According to PBEsol on HSE06 geometries, a nearest-neighbor Ta(Hf)–Mg(Hf) pair in ordered Hf₀.₅Zr₀.₅O₂ (No. 7) (polar orthorhombic phase, Hf and Zr in alternate (001) planes, charge -2, spin 1/2, about C1 symmetry, nucleus: Zr with 7 O at 2.04 to 2.27 Å, 3.41 Å from the atom with the most spin) (remark: not checked against measurements) has a quadrupole coupling eQVzz/h of ⁹¹Zr of -20.9 MHz.